{"compound": "thermal ALD of Mo5Si3 on Si-terminated Mo5Si3(110) from MoF5, then Si3H8", "system": "doses: 10 Pa for 2 s then 100 Pa for 10 s, with 5 s purges", "method": "a mean-field microkinetic model on optB88-vdW//rev-vdW-DF2 (worse than guessing on published processes)", "remark": "this model missed its lab check; growth from the precursor alone may be false; some by-products' volatility is assumed; saturation is unsure, as dense layers rebuild the surface; self-limited growth, off the film's composition; the outcome rests on a by-product's vapour pressure, which is very unsure", "net Mo GPC at 200 °C [atoms/nm²]": 0.27, "net Si GPC at 200 °C [atoms/nm²]": 0.54}